TaGaAl₂ (1 0 1) (I4/mmm) | r2SCAN | specific surface energy 1.9 J/m²
SrCrF₄ (I4/mcm) | the RPA on a reaction (on r2SCAN's orbitals) | mean discharge potential against lithium with a lower cut-off of 1.5 V from the random-phase approximation (RPA) 2.32 V
AgBi₃S₅ (C2/m) | HSE06 | Young's modulus E from the HSE06 hybrid functional 31 GPa | modulus of rigidity 11 GPa | B_0 38 GPa | minimum shear modulus 1.5 GPa | relative contribution of the least compressible direction to the bulk compressibility 12.0 %
beta-CsBiS₂ (1 0 1) (P2₁/c) | r2SCAN+rVV10 | specific surface energy 0.3 J/m²
MgZrO₃ (101̄4) (R3c) | r2SCAN | specific surface energy 1.8 J/m²
Lu₂V₂O₇ (P1̄), double counting: following, bands: pbesol, kelvin: 600 | PBEsol+DMFT at 600 K, paramagnetic (remark: probably too wide) | DMFT band gap in the paramagnetic phase 1.47 eV
MnP-type NiSi (Pnma), (011) surface, no spin | r2SCAN | specific surface energy 1.7 J/m²
NaPt6Ge4 (P-6m2) | PBEsol | upper d-band edge (occupied states) -1.82 eV
Zr₃NbC₄ (R3̄m) | r2SCAN | Fermi-level density of states normalized to its average on the fuller side 0.914 | average density of states on the fuller side 0.28 per eV per atom
YBi₃O₆ (R3̄) | r2SCAN | ρ_calc 7.79 g/cm^3 | decomposition energy ΔE_d (compound minus competing phases) 88 meV/atom | cohesive energy E_c 4.66 eV/atom
Ca₃BN₃ (P4/mmm) | diffusion Monte Carlo on cohesion (with LDA's fixed nodes, against r2SCAN) | DMC correction to the cohesive energy -0.21 eV/atom
Fe5GaAl4 (P4/mmm) | r2SCAN | average volume per atom 13 A^3/atom